Task: estimate the r²SCAN result for an In atom (with a share of the trapped electrons; neighbours O at 2.14, 2.19, 2.26 and 2.43 Å; nearest metal Ga at 2.67 Å; 2.54 Å from the defect) at interstitial H (charge -1; as a hydroxyl; nearest metals Ga at 2.4 Å, In at 2.5 Å, Zn at 2.6 Å, In at 2.6 Å and Ga at 3.5 Å) in a-InGaZnO4 obtained at a quenching rate of 3 K ps⁻¹ (remark: a learned potential made the glass; metals trap two of the electrons, and in HSE06 such forms are almost never as stable as charge +1; includes a lasting rearrangement of the glass).
Answer: excess s-electron population in the atomic sphere over that of the same atom in the absence of the defect 0.12

Task: estimate the r²SCAN result for a Zn atom (with a share of the trapped electrons; neighbours O at 1.93 and 1.98 Å; nearest metal Zn at 2.53 Å; 1.45 Å from the defect) at an O vacancy (charge 0; the missing O was bonded to 4 Zn; nearest metals Zn at 1.5 Å, Zn at 1.7 Å, Zn at 2.0 Å, Zn at 2.1 Å and Zn at 2.8 Å) in non-crystalline Ga-Zn oxide of metal composition Ga:Zn = 1:5 (remark: a learned potential made the glass).
Answer: excess s-electron population in the atomic sphere over that of the same atom in the absence of the defect 0.09